DFT results

r²SCAN ΔSCF on r²SCAN+rVV10 geometries predicts that a surface C atom (bonded to 3 H, and to Si of the adsorbate; 2.0 Å below the adsorbate-free surface's top heavy atom) beside reacted SiF2 (turned into CH3F2Si (with CH3 from the slab, on Si)) on α-cristobalite SiO2(101) with OSiMe3 and OH coverages of 2.4 and 2.4 nm⁻² (coverage 0.61 per nm²) (remark: its lab check passed, but had no case like this; one of several forms of this termination; other products may be lower) has a C 1s core ionization energy (relative to the vacuum level of the surface with no adsorbate, calibrated using one experimental peak) of 288.99 eV.
PBEsol ΔSCF on r²SCAN+rVV10 geometries gives a C atom (in C12H29N3Ta; bonded to 2 H, N and C; one of 4 alike) of the adsorbed product of the step O-H* + Ta(NtBu)(NEt2)3 → O-Ta(NtBu)(NEt2)2* + HNEt2 on amorphous HfO2 with a surface OH density of 6.7 nm⁻² (coverage 0.84 per nm²) (remark: its lab check passed, but had no case like this; one small patch, and a learned potential made the glass; the product may have lower forms) a C 1s core ionization energy (relative to the vacuum level of the surface with no adsorbate, calibrated using one experimental peak) of 289.96 eV.